(101) surface of α-cristobalite SiO$_{2}$ with a single-silanol density of 4.9 nm⁻², etch step (*O)3SiH + HCl(g) → (*O)3SiCl + H2(g) (HCl replacing H), 1.63 nm² surface cell | transition-state theory on HSE06-D3(BJ)//r2SCAN+rVV10 with a ωB97M-V cluster correction (remark: r2SCAN+rVV10 missed its lab check on barriers) | decadic logarithm of the barrier-crossing frequency per vacant site in s⁻¹ from the gas at 1 Torr and 25 °C -22.3 | decadic logarithm of the barrier-crossing frequency per vacant site in s⁻¹ from the gas at 1 Torr and 250 °C -11.6 | decadic logarithm of the barrier-crossing frequency per vacant site in s⁻¹ from the gas at 1 Torr and 600 °C -5.8 | base-10 logarithm of the first-order rate constant in s⁻¹ for reaction of the adsorbed reactant at 25 °C -20.0 | base-10 logarithm of the first-order rate constant in s⁻¹ for reaction of the adsorbed reactant at 250 °C -6.2 | base-10 logarithm of the first-order rate constant in s⁻¹ for reaction of the adsorbed reactant at 600 °C 1.2